Simulation summary

Task: estimate the PET-OMat-S (machine-learned potential) result for Ge5Si2C3 (R3m) (applied [0001]–[11-20] shear of +3.6%).
Answer: E_strain 3.254 meV atom⁻¹ and shear stress τ 1.885 GPa